Calculated properties

HSE06 + spin-orbit coupling run on Li2ZnCl4 [Fd-3m], holes finished: Seebeck coefficient α for a doping density of 1e+18/cm³ at 900 K = 836 uV/K, Seebeck coefficient α for a doping density of 1e+19/cm³ at 900 K = 638 uV/K, Seebeck coefficient α for a doping density of 1e+20/cm³ at 900 K = 440 uV/K, Seebeck coefficient α for a doping density of 1e+21/cm³ at 900 K = 244 uV/K
HSE06 + spin-orbit coupling run on RhSnSbO6 [P42nm], CB electrons finished: Seebeck coefficient α for a doping density of 1e+18/cm³ at 900 K = -548 uV/K, Seebeck coefficient α for a doping density of 1e+19/cm³ at 900 K = -354 uV/K, Seebeck coefficient α for a doping density of 1e+20/cm³ at 900 K = -193 uV/K, Seebeck coefficient α for a doping density of 1e+21/cm³ at 900 K = -95 uV/K
HSE06 + spin-orbit coupling run on Sr2ZnPN [P21/m], CB electrons finished: Seebeck coefficient α for a doping density of 1e+18/cm³ at 900 K = -715 uV/K, Seebeck coefficient α for a doping density of 1e+19/cm³ at 900 K = -517 uV/K, Seebeck coefficient α for a doping density of 1e+20/cm³ at 900 K = -320 uV/K, Seebeck coefficient α for a doping density of 1e+21/cm³ at 900 K = -133 uV/K
HSE06 + spin-orbit coupling run on AlGeTe3 [P-31m], holes finished: Seebeck coefficient α for a doping density of 1e+18/cm³ at 900 K = 679 uV/K, Seebeck coefficient α for a doping density of 1e+19/cm³ at 900 K = 483 uV/K, Seebeck coefficient α for a doping density of 1e+20/cm³ at 900 K = 298 uV/K, Seebeck coefficient α for a doping density of 1e+21/cm³ at 900 K = 152 uV/K